First-principles data

Ga2MoO6 (P4_2/mnm), Ni_i defect / the study of a defect in HSE06 (with r2SCAN's lattice and size correction) / HSE06 energy separation between the deepest defect level and the nearest band edge 0.86 eV
Ag2CdSe3SiTe (Cm), Al_i defect / the study of a defect in HSE06 (with r2SCAN+rVV10's lattice and size correction) / HSE06 energy separation between the deepest defect level and the nearest band edge 0.46 eV
AuBiO3 (Pnma), H_i defect / the study of a defect in HSE06 (with r2SCAN+rVV10's lattice and size correction) / HSE06 energy separation between the deepest defect level and the nearest band edge 0.40 eV / interstitial H donor level below the CBM (HSE06) 0.40 eV / HSE06 defect formation energy of interstitial hydrogen in the +1 charge state (Fermi level at the VBM, H2 gas reservoir) -1.44 eV
USb2O6 (C2/m), Te on Sb's site / the study of a defect in HSE06 (with r2SCAN+rVV10's lattice and size correction) / HSE06 energy separation between the deepest defect level and the nearest band edge 0.98 eV / HSE06 dopant donor ionization energy E_C − E_D 0.98 eV
InSiTe3 (P-31m), Na_In defect / the study of a defect in HSE06 (with r2SCAN+rVV10's lattice and size correction) / HSE06 energy separation between the deepest defect level and the nearest band edge 0.33 eV
ordered Sr0.5Ca0.5UO4 (R-3m), Ta_Sr defect / the study of a defect in HSE06 (with r2SCAN's lattice and size correction) / HSE06 energy separation between the deepest defect level and the nearest band edge 1.75 eV
Ca6O8Sn (Fm-3m), Bi_Ca defect / the study of a defect in HSE06 (with r2SCAN's lattice and size correction) / HSE06 energy separation between the deepest defect level and the nearest band edge 1.03 eV
cubic InP (F-43m), Sn_In defect / a hydrogen-like model (on r2SCAN+rVV10's band mass) (remark: a hydrogen-like estimate) / HSE06 energy separation between the deepest defect level and the nearest band edge 0.01 eV / E_C − E_D for Sn (HSE06) 0.01 eV
BaGe2O5 (Cmce), P on Ge's site / a hydrogen-like model (on r2SCAN's band mass) (remark: a hydrogen-like estimate) / HSE06 energy separation between the deepest defect level and the nearest band edge 0.02 eV / E_C − E_D for P (HSE06) 0.02 eV
CdC4N2H4Cl2 (C2/m), O_N defect / the study of a defect in HSE06 (in r2SCAN+rVV10's lattice) / HSE06 energy separation between the deepest defect level and the nearest band edge 1.51 eV / HSE06 dopant donor ionization energy E_C − E_D 2.40 eV
CdCuGaS3 (Cm), Sn_Cd defect / the study of a defect in HSE06 (with r2SCAN's lattice and size correction) / HSE06 energy separation between the deepest defect level and the nearest band edge 0.52 eV
O10Sn2Ti3 (Cmm2), F_O defect / the study of a defect in HSE06 (with r2SCAN's lattice and size correction) / HSE06 energy separation between the deepest defect level and the nearest band edge 0.42 eV / HSE06 dopant donor ionization energy E_C − E_D 0.42 eV
Ba3O13V4 (C2/c), Mo_V defect / the study of a defect in HSE06 (with r2SCAN's lattice and size correction) / HSE06 energy separation between the deepest defect level and the nearest band edge 1.41 eV / HSE06 dopant donor ionization energy E_C − E_D 1.41 eV
wurtzite OZn (P6_3mc), Cr_Zn defect / the study of a defect in HSE06 (in r2SCAN's lattice) / HSE06 energy separation between the deepest defect level and the nearest band edge 1.12 eV
rocksaline MgMoN2, V_Mo defect / the study of a defect in HSE06 (with r2SCAN's lattice and size correction) / HSE06 energy separation between the deepest defect level and the nearest band edge 0.44 eV
Zn2SnGeAs4 (I-4), La on Zn's site / a hydrogen-like model (on r2SCAN's band mass) (remark: a hydrogen-like estimate) / HSE06 energy separation between the deepest defect level and the nearest band edge 0.00 eV / E_C − E_D for La (HSE06) 0.00 eV